DFT results

According to DFT-PBE, Al₃As₂Sb (Cm) (on the lattice of Ga3As2Sb) has a calculated Eg of 0.6 eV. According to DFT-PBEsol, w-boron nitride (+2% biaxial strain in the (11-20) plane) has a calculated Eg of 4.9 eV. In experiments on unstrained BN (phase not stated), the band gap is 5.9 eV (298 K). At the rSCAN level, silica (P6₂22) shows a calculated Eg of 6.2 eV. In experiments on SiO2 (phase not stated), the band gap is 9.0 eV (indirect). At the HSE06@PBE level, Ba₂S₃ (I4₁md) shows a calculated Eg of 2.6 eV. According to hybrid DFT (HSE06), an isolated sheet of S₄SnTi (-2% biaxial strain in its plane) has a calculated Eg of 0.7 eV. At the DFT (r2SCAN) level, Co₂Ti₂Zr (I4/mmm) shows a calculated Eg of 0.0 eV. At the HSE06@PBE level, AlAs₃GaIn (Cm) (-1% uniaxial strain along [001]) shows a calculated Eg of 1.3 eV. At the RPBE level, ordered Hf₀.₅Zr₀.₅O₂ (P4̄m2) (-3% biaxial strain in the (001) plane) shows a calculated Eg of 4.6 eV.